[r2SCAN+rVV10] polar orthorhombic (Pca21) Hf0.5Zr0.5O2 with La on 6.25% of the cation sites and compensating vacancies on 1.56% of the O sites, clamped to the polar phase's (001) plane at +2% biaxial strain, in its own lowest orientation, one quasi-random Hf15Zr15La2O63 cell: average volume per cation = 34.87 Å³, average in-plane stress (positive = tensile, negative = compressive) = 5.3 GPa
[PBE0-D3(BJ)/SMD//B3LYP-D4] SiF(NHSiH3)3 + H2SO4 reaction leading to SiH3(NH2) + SiF(NHSiH3)2(OS(O)2(OH)) in an aqueous medium, pure water as a continuum only, non-dissociated solutes at 1 mol/L (remark: checked against only a few measurements): ΔG of reaction (25 °C) = -30.7 kJ mol⁻¹